Simulation summary

| crystal | space group | case | functional | remark | result |
|---|---|---|---|---|---|
| Cl6 Hf1 K1 Rb1 | F-43m, no. 216 | - | SevenNet-0 (machine-learned potential) | - | elastic Debye temperature 119.7 K |
| Bi2 Sb4 Te9 | - | neutral Sb on the Te site (site 3 of 9) in a sheet, 30-atom supercell | DFT (r2SCAN) | - | height between the outermost atoms 7.494 Å; mean outward shift of the defect site's first shell of neighbours -0.073 Å; largest shift of a host atom 0.125 Å |
| PtAl3 | Pm-3m | - | EAM (force field) | - | volume 15.4 Å³/atom |
| KLiTaNbO6 | F-43m | - | DFT (PBE) | doubtful: it includes the strain energy of another functional's geometry | energy of mixing from K2TaNbO6 and Li2TaNbO6 in the Fm-3m structure 4.336 meV/atom |